Compound, Case, Method, Remark, Reaction energy (from the separated reactants to the separated products) [eV]
amorphous Al2O3 with 7.2 OH per nm², "reaction [CH3O3S]* + MoCl5 → Cl* + [CH3O3S]MoCl4 at a full inhibitor layer of methanesulfonic acid (bound by MeSO3H + OH* → CH3SO3* + H2O; 3.6 per nm²), less one molecule per cell,, 1.11 nm² cell", rev-vdW-DF2//r2SCAN+rVV10, not checked against measurements; one patch of a glass that a learned potential made; the slab has a lower form, 0.59